Calculated properties

amorphous GaZnO_x (Ga/Zn = 2/1), O atom (neighbours Ga at 1.83 Å (which has 4 O), Ga at 1.89 Å (5 O), Zn at 1.94 Å (4 O)), pristine structure from quench run 6, 1 eV line broadening, absolute energy scale set by the measured peak of ZnO by LAK with a full core hole on r2SCAN geometries (remark: not checked against measurements; a learned potential made the glass) → peak cross-section of the O K-edge absorption (the only peak) 1.19 Mb
amorphous oxide with a metal composition of In:Ga:Zn = 1:4:1, O atom (neighbours Ga at 1.86 Å (which has 4 O), Ga at 1.88 Å (4 O), Ga at 1.92 Å (4 O)), pristine structure from quench run 2, 1 eV line broadening, absolute energy scale set by the measured peak of ZnO by r2SCAN with half a core hole (remark: not checked against measurements; a learned potential made the glass) → peak cross-section of the O K-edge absorption (1st of 3 peaks) 1.05 Mb, peak cross-section of the O K-edge absorption (2nd of 3 peaks) 1.22 Mb, peak cross-section of the O K-edge absorption (3rd of 3 peaks) 0.73 Mb
amorphous InZnO_x (In/Zn = 2/1), O atom (neighbours In at 2.14 Å (which has 6 O), In at 2.14 Å (6 O), In at 2.16 Å (6 O), In at 2.26 Å (6 O)), pristine structure from quench run 8, 1 eV line broadening, absolute energy scale set by the measured peak of ZnO by LAK with a full core hole on r2SCAN geometries (remark: not checked against measurements; a learned potential made the glass) → peak cross-section of the O K-edge absorption (1st of 2 peaks) 0.96 Mb, peak cross-section of the O K-edge absorption (2nd of 2 peaks) 0.94 Mb
amorphous InZnO_x (In/Zn = 1/2), O atom (neighbours Zn at 1.94 Å (which has 4 O), Zn at 1.95 Å (4 O), Zn at 1.96 Å (4 O), In at 2.12 Å (6 O)), pristine structure from quench run 1, 1 eV line broadening, absolute energy scale set by the measured peak of ZnO by r2SCAN with half a core hole (remark: not checked against measurements; a learned potential made the glass) → peak cross-section of the O K-edge absorption (1st of 4 peaks) 0.89 Mb, peak cross-section of the O K-edge absorption (2nd of 4 peaks) 0.87 Mb, peak cross-section of the O K-edge absorption (3rd of 4 peaks) 1.00 Mb, peak cross-section of the O K-edge absorption (4th of 4 peaks) 0.63 Mb
amorphous oxide with a metal composition of In:Ga:Zn = 2:1:3, O atom (of a hydroxyl; neighbours Ga at 1.90 Å (which has 4 O), In at 2.61 Å (6 O); H at 0.984 Å; 0.98 Å from the defect) at interstitial H (charge +1; as a hydroxyl; nearest metals Ga at 2.4 Å, In at 2.6 Å, In at 2.7 Å, In at 2.8 Å and In at 3.1 Å), broadened by 1 eV, energy scale aligned to the experimental peak of ZnO by LAK with a full core hole on r2SCAN geometries (remark: not checked against measurements; a learned potential made the glass) → peak cross-section of the O K-edge absorption (1st of 3 peaks) 1.04 Mb, peak cross-section of the O K-edge absorption (2nd of 3 peaks) 1.20 Mb, peak cross-section of the O K-edge absorption (3rd of 3 peaks) 0.36 Mb
amorphous oxide with a metal composition of In:Ga:Zn = 2:1:2, O atom (neighbours Ga at 1.83 Å (which has 4 O), Zn at 1.98 Å (4 O), In at 2.25 Å (5 O)), pristine structure from quench run 7, 1 eV line broadening, absolute energy scale set by the measured peak of ZnO by r2SCAN with half a core hole (remark: not checked against measurements; a learned potential made the glass) → peak cross-section of the O K-edge absorption (1st of 3 peaks) 0.89 Mb, peak cross-section of the O K-edge absorption (2nd of 3 peaks) 1.28 Mb, peak cross-section of the O K-edge absorption (3rd of 3 peaks) 0.58 Mb
amorphous GaZnO_x (Ga/Zn = 5/1), O atom (neighbours Ga at 1.80 Å (which has 4 O), Ga at 1.86 Å (4 O), Zn at 1.99 Å (4 O)), pristine structure from quench run 3, 1 eV line broadening, absolute energy scale set by the measured peak of ZnO by LAK with a full core hole on r2SCAN geometries (remark: not checked against measurements; a learned potential made the glass) → peak cross-section of the O K-edge absorption (1st of 3 peaks) 0.93 Mb, peak cross-section of the O K-edge absorption (2nd of 3 peaks) 0.94 Mb, peak cross-section of the O K-edge absorption (3rd of 3 peaks) 0.39 Mb
amorphous oxide with a metal composition of In:Ga:Zn = 4:1:1, O atom (neighbours Ga at 1.88 Å (which has 5 O), Zn at 1.92 Å (4 O), In at 2.07 Å (5 O)), lower-energy rearrangement of defect-free quenched sample 5, with a broadening of 1 eV, photon energies calibrated to the peak measured for ZnO by r2SCAN with half a core hole (remark: not checked against measurements; a learned potential made the glass) → peak cross-section of the O K-edge absorption (1st of 4 peaks) 1.05 Mb, peak cross-section of the O K-edge absorption (2nd of 4 peaks) 0.87 Mb, peak cross-section of the O K-edge absorption (3rd of 4 peaks) 0.64 Mb, peak cross-section of the O K-edge absorption (4th of 4 peaks) 0.58 Mb